Crystal, Space group, Theory, Theoretical smallest direct gap [eV]
HfZnAg2Te4, No. 121, SCAN0, 2.496
RbCuC2, P4/mmm, LDA+SOC, 1.648